When CaZnSi (P6₃/mmc, #194) is calculated with phonons alone in r²SCAN, at 300 K, the electron mean free path λ (300 K) is 17.7 nm and the resistivity due to phonon scattering at 300 K, calculated with the r2SCAN functional and any correction for spin-orbit interaction is 80.39 μΩ cm. We ran r²SCAN+rVV10 on the (110) surface of Cs2HgTe (Fm-3m) and found that its E_surf is 0.27 J m-2.